Simulation summary

Task: estimate the r2SCAN result for a Zn atom (bonded to 4 O; 3.98 Å from the defect) at an O vacancy (charge 0; the missing O was bonded to 2 Ga and 1 Zn; nearest metals Ga at 1.6 Å, Ga at 1.8 Å, Zn at 2.5 Å, Zn at 3.0 Å and Zn at 3.4 Å) in amorphous ternary oxide containing gallium and zinc in a mole ratio of 1 to 5 (remark: such values missed their lab check; a learned potential made the glass; the sign means little, as η is near 1).
Answer: ⁶⁷Zn quadrupole coupling constant (C_Q) 7.7 MHz and asymmetry parameter η of the electric field gradient tensor 0.91